Computed values

1. Sc₂Ti₆N (Fm3̄m, #225), -1.5% uniaxial strain along [001]: CHGNet 0.3.0 (machine-learned potential) average volume per atom 17.0 Å3/atom
2. Ca₄SeTe₃ (Cmmm, #65): vdW-DF-cx average volume per atom 30.0 Å3/atom
3. V8Ge (I4/mmm): GGA-PBEsol average volume per atom 13.1 Å3/atom
4. PNS₂Cl₆ (Immm, #71): PET-OMAD-S+D3(BJ) (machine-learned potential) average volume per atom 21.5 Å3/atom
5. Ba₂CoAl (R3m, #160): r²SCAN average volume per atom 36.2 Å3/atom
6. SrCu₆F₈ (R3̄, #148): r²SCAN average volume per atom 12.4 Å3/atom
7. Cu₃NbSe₄ (I4̄2m, #121): r²SCAN average volume per atom 21.8 Å3/atom
8. BaPtZn₃ (Pm3̄m, #221): SG4 average volume per atom 23.0 Å3/atom
9. CaOF (C2/m, #12): AM05 average volume per atom 13.0 Å3/atom
10. RbEuSe₂ (R3̄m, #166): r²SCAN average volume per atom 32.7 Å3/atom
11. Ru₄CoAu₄ (I4/mmm, #139), -1.2% biaxial strain in the (100) plane: HSE (remark: doubtful) average volume per atom 15.3 Å3/atom
12. Ta₂TiWCo₈ (P4̄m2, #115), at 2 GPa: GGA-PBEsol average volume per atom 11.8 Å3/atom